At the r2SCAN level, HfN (Fm-3m) (remark: not checked against measurements) shows a bulk ballistic G/A along [011] (T = 300 K) of 1.15 ×10¹⁵ S/m².